Q: What does DFT-PBEsol give for SrZrO3 (Pm-3m) (on the lattice of SrTiO3)?
A: The computed band gap is 3.4 eV.